Simulation summary

Within LAK, BaVO2 (R-3m) (remark: not the ground state) is found to have a N(E) within ~0.2 eV of E_F of 0.953 states/eV per atom, an average Fermi velocity of 0.572 10⁵ m/s, an electron spin polarization in an energy window around E_F of 90.89 % and a maximum atom-resolved spin moment of 2.462 μ_B. α-Ti (uniaxial strain ε = +0.5% along [11-20]) was studied in r2SCAN meta-GGA, where its N(E) within ~0.2 eV of E_F equals 0.935 states/eV per atom, its average Fermi velocity equals 3.109 10⁵ m/s, its strain energy E_s equals 0.195 meV per atom and its stress along the uniaxial loading direction (positive for tension) equals 0.715 GPa.